First-principles data

YKCs$_2$F$_6$ (space group Fm-3m) by HSE -> ΔH$_f$ -3.46 eV atom⁻¹
SrBiO2Cl (space group Cmcm) by HSE -> V/N 20.2 Å^3/atom
V$_2$Rb$_2$HCl$_5$ (space group Amm2) by r2SCAN+U+rVV10 -> ΔH$_f$ -1.65 eV atom⁻¹
Co$_2$CaB$_2$ (space group Cccm) by r²SCAN -> net magnetization 0.00 μB per atom
CoTeO$_3$ (space group R-3) by r2SCAN+U -> V/N 15.5 Å^3/atom
Be$_2$LiNaF$_6$ (space group C2/c) by GGA-PBE -> V/N 10.5 Å^3/atom
PoTe (space group R3) by r2SCAN+rVV10 -> ΔH$_f$ 0.02 eV atom⁻¹
SnOs$_5$Nb$_2$B$_2$ (space group P4/mbm) by GGA-PBE -> ΔH$_f$ -0.21 eV atom⁻¹
Ba$_3$Ag$_2$O$_4$Br (space group P4/mmm) by r2SCAN+rVV10 -> net magnetization 0.00 μB per atom
Ba$_3$B$_2$O$_6$ (space group R-3c) by r²SCAN -> net magnetization 0.00 μB per atom
Rb$_2$Te$_2$ (space group Immm) by r2SCAN+rVV10 -> density 3.88 g/cm³, energy above the convex hull of competing phases 79 meV per atom, crystal binding energy relative to isolated atoms 2.62 eV atom⁻¹
Co$_3$YB (space group Pm-3m) by r²SCAN -> shear modulus G 83 GPa, Young modulus 210 GPa
L21 InTiAu$_2$ by GGA-PBE -> net magnetization 0.00 μB per atom
Fe$_4$Mn$_9$Si$_3$ (space group P-43m) by r²SCAN -> ΔH$_f$ -0.12 eV atom⁻¹
In$_5$Ag$_7$Tm$_4$ (space group P-43m) by GGA-PBE -> ΔH$_f$ -0.34 eV atom⁻¹
HfCuKSe$_3$ (space group Cmcm) by TASK -> calculated direct–fundamental bandgap difference (TASK) 0.00 eV
HgCuRb$_2$Br$_6$ (space group P-1) by r2SCAN+rVV10 -> net magnetization 0.00 μB per atom
CrBO3 (space group Pnma) by a learned potential, which relaxed it where DFT didn't -> volume from machine-learning force field relaxation without DFT refinement 8.82 Å^3/atom, MLIP formation energy of the MLIP-relaxed structure -2.491 eV atom⁻¹, ML-potential energy above competing phases at the potential's own optimised structure 53 meV per atom
GdRbTeS (space group Pmmn) by HSE -> calculated E$_g$^dir 2.63 eV, density 4.87 g/cm³
Ti$_2$MnCl$_6$ (space group C2/m) by r2SCAN+U+rVV10 -> net magnetization 0.00 μB per atom
IrPS (space group P2$_1$3) by GGA-PBE -> V/N 15.4 Å^3/atom
NbLu$_2$O$_5$F (space group P2/c) by HSE -> calculated energy band gap 5.05 eV
Co3F8 (space group C2/m), element: Co by r2SCAN+U+V (U and V by linear response) -> largest atomic magnetic moment from r²SCAN+U+V 3.13 μB
CrRbBrCl$_2$ (space group Ibam) by r2SCAN+U+rVV10 -> density 3.70 g/cm³, N(E$_F$) 0.085 per eV per atom